Simulation summary

trigonal Li₂In₂Sn [#164]
functional: r2SCAN+rVV10
net magnetization: 0.00 μB/atom